Calculated properties

PBEsol predicts that Sr substituting for Pa in PaP2 (space group P4/nmm) (1 in 8) (remark: doubtful) has a density of states within about 0.4 eV of the Fermi level of 0.589 states/eV per atom. LDA predicts that a (100) thin film of YScGa intermetallic (approximately 8 Å thick, indexed in the ordered unit cell, with In on the outermost Ga sites) has a density of states within about 0.2 eV of the Fermi level of 1.573 states/eV per atom. HSE12s gives the (11-20) surface of As1 O6 Pt1 Tl1 (space group P312) (10.2 Å thick layer) a calculated smallest direct gap of 1.909 eV. HSE06 gives a neutral Ir vacancy in Mg5IrPt4 (space group P4/mmm) (40-atom cell, from the pure elements) (remark: doubtful: it includes the strain energy of another functional's geometry) a formation energy of 0.7 eV. SevenNet-l3i5 (machine-learned potential) gives MnFe6Ni7 (space group P4/mmm) an elastic constant C44 of 122.1 GPa and a Poisson's ratio (Hill average) of 0.361. LDA gives a neutral Pt-on-Fe antisite (next to 4 Co and 10 Fe) in Fe9Co2Pt intermetallic (space group P4/mmm) (24-atom supercell) a density of states within about 0.4 eV of the Fermi level of 0.982 states/eV per atom, a spin polarisation near the Fermi level of -33.61 %, a net spin moment of the cell of 52.37 μB and a largest spin moment on one atom of 2.645 μB. PET-OMat-S (machine-learned potential) gives a neutral P-on-Sb antisite (site 1 of 2) in In3 P2 Sb1 (space group P3m1) (48-site supercell, all Δμ = 0 relative to the elemental phases) a formation energy of -0.4 eV. LDA gives Al2Mo4W (space group R3m) a density of states within about 0.4 eV of the Fermi level of 0.822 states/eV per atom. PBEsol predicts that a neutral Co-on-Si antisite (next to 4 Co, 2 Ge, 4 Ru and 4 Si) in Co3 Ge2 Ru3 Si4 (space group Amm2) (36-site supercell, all Δμ = 0 relative to the elemental phases) has a formation energy of 0.6 eV. LDA gives the (10-10) surface of titanium cobalt germanide (Ti2Co3Ge) (space group P63/mmc) (8.3 Å thick layer) (remark: doubtful: it includes the strain energy of another functional's geometry) a surface energy of 3.0 J/m2. MACE-MPA-0 (machine-learned potential) gives TiMoVO6 (space group P42nm) (remark: doubtful: it relaxed to a cell whose proportions differ from the given one's by over 8%) an elastic constant C44 of 78.41 GPa, a Poisson's ratio (Hill average) of 0.332, a longitudinal speed of sound in a polycrystal of 8.197 km/s, a transverse speed of sound in a polycrystal of 4.109 km/s and an elastic Debye temperature of 615.2 K. HSE06 predicts that the (110) surface of cesium hexachloroselenate (space group Fm-3m) (3.6 Å thick layer) has a calculated band gap of 3.9 eV. r²SCAN gives a neutral Mg-on-Ti antisite (site 3 of 3) in MgTi5Ni6 intermetallic (space group C2/m) (24-atom supercell) a density of states within about 0.4 eV of the Fermi level of 0.788 states/eV per atom. PET-MAD-S 1.6 (machine-learned potential) gives scandium bismuth sulfide (Sc3BiS6) (space group P21/m) a volume of 21 Å³/atom. r²SCAN predicts that rubidium nickel fluoride (Rb2NiF5) (space group P4/mmm) has a lattice constant a of 5.977 Å and a lattice constant c of 4.033 Å. PBEsol predicts that V4W3Cr intermetallic (space group P4/mmm) has a density of states within about 0.2 eV of the Fermi level of 0.848 states/eV per atom. r²SCAN gives a neutral Zr-on-Hf antisite in ordered Hf0.75Zr0.25C (space group Pm-3m) (64-site supercell, all Δμ = 0 relative to the elemental phases) a formation energy of 0.2 eV. HSE06 gives the (101) surface of Hf3Ru2Pd intermetallic (space group P4/mmm) (12.1 Å thick layer) a calculated band gap of 0.0 eV. HSE06 predicts that a (001) thin film of calcium lanthanum selenide (Ca4LaSe5) (~15 Å thick ({100} of the parent cubic lattice), outermost Ca replaced by Sr) has a density of states within about 0.2 eV of the Fermi level of 0.127 states/eV per atom. r²SCAN gives a neutral missing Ni atom in silver nickel gallium fluoride (AgNi2GaF8) (space group Cmmm) (24-atom supercell) (remark: doubtful: two programs disagree under PBEsol) a net spin moment of the cell of 6 μB. r²SCAN+SOC predicts that the (110) surface of MgSc2Hf intermetallic (space group P4/mmm) (6.8 Å thick layer) (remark: doubtful: it includes the strain energy of another functional's geometry) has a surface energy of 1.3 J/m2. HISS predicts that the (11-20) surface of rubidium magnesium chromium bromide (RbMgCrBr6) (space group P312) (6.6 Å thick layer) has a calculated band gap of 2.9 eV. r²SCAN gives an O substitutional on As (site 1 of 7) in indium aluminum arsenide (In3Al4As7) (space group Cm) (substituted fraction x = 1/21) a lattice constant a of 7.216 Å, a lattice constant b of 4.088 Å, a lattice constant c of 23.59 Å and a change in volume per atom of -1.889 %. HSEsol gives Fe3PtNi2 (space group P4/mmm) a density of states within about 0.2 eV of the Fermi level of 0.378 states/eV per atom, a spin polarisation near the Fermi level of -44.79 % and a largest spin moment on one atom of 3.402 μB.